r²SCAN, on the structure from r²SCAN+D4, of the electrons alone run on Bi2O2S (Pnma) finished: n_r2SCAN = 3.070, birefringence calculated with r²SCAN = 0.283